Simulation summary

| Crystal | Symmetry | Theory | C13 [GPa] | C33 [GPa] | C44 [GPa] | Poisson's ratio from the Hill-averaged bulk and shear moduli | Polycrystalline P-wave velocity [km s⁻¹] | Transverse elastic wave velocity in the polycrystal [km s⁻¹] |
|---|---|---|---|---|---|---|---|---|
| WNi2 | P6/mmm | r2SCAN | 139.6 | 581.1 | 67.09 | 0.330 | 5.513 | 2.779 |